compound	symmetry	method	result
Ag2AsF5O	Imm2	HSE06	calculated minimum direct band gap 3.26 eV
Mo3P	I-42m	PBEsol, quasi-harmonic to first order	average linear thermal expansion coefficient from 300 to 1000 K calculated with PBEsol 6.9 ×10⁻⁶ K⁻¹; αL (directional mean, 300 K, PBEsol) 6.3 ×10⁻⁶ K⁻¹; mode-averaged Grüneisen parameter at 300 K calculated with the PBEsol functional 1.93; PBEsol temperature derivative of pressure at constant volume at 300 K 5.14 MPa/K